We ran DFT-PBEsol on Nb on Ti's site in rock-salt TiN [Fm-3m] (remark: not checked against measurements) and found that its change in formation energy at a hydrostatic volume change of -1.5% is 79 meV, its change in formation energy at a hydrostatic volume change of +1.5% is -74 meV, its change in formation energy at -2% biaxial strain in the (001) plane is 189 meV, its change in formation energy at +2% biaxial strain in the (001) plane is -140 meV, its change in formation energy at -1% strain under uniaxial stress along [100] is 36 meV and its change in formation energy at +1% strain under uniaxial stress along [100] is -31 meV.